DFT results

Calculations on the (110) surface of Sb2AsS2 (C2/m) (7.3 Å film) with r2SCAN meta-GGA yield an electron affinity χ of 4.14 eV.
With DFT (PBE), we obtain for a (110) slab of ZrPdSn (F-43m, no. 216) (film thickness 6.7 Å) an E_vac − EF of 4.10 eV.
With DFT (PBEsol), we obtain for a neutral vacant In site in ordered In0.5Al0.5Sb (P-4m2, no. 115) (32-atom supercell) (remark: doubtful) a total spin magnetic moment of the cell of 0.359 Bohr magnetons and a maximum local spin moment of 0.022 Bohr magnetons.
Calculations on half-Heusler ZrCoSb (F-43m) with DFT (PBEsol) yield a cell volume per atom of 18.2 Å^3/atom.